First-principles data

near-interface oxygen vacancy in a-La₂O₃/a-SiO₂ (within a-SiO₂, 3.3 Å beyond interface 2, first shell of 2 Si) was studied in HSE (remark: one site in one model; a metastable level; a nearby site is lower; a lower state of another sort isn't counted; this method missed its lab check), where its ε(+2/+1) − E_VBM, a-La₂O₃ equals 1.63 eV, its E_CBM(a-La₂O₃) − ε(+2/+1) equals 3.09 eV, its ε(+2/+1) − E_VBM, a-SiO₂ equals 3.83 eV and its E_CBM(a-SiO₂) − ε(+2/+1) equals 3.65 eV.
Within HISS, near-interface oxygen vacancy in a-La₂O₃/a-HfO₂ (within a-La₂O₃, 4.9 Å beyond interface 1, first shell of 4 La) (remark: one site in one model; not converged with the cell's size; the same calculation in HSE06 missed its lab check) is found to have an ε(+1/0) − E_VBM, a-La₂O₃ of 4.28 eV.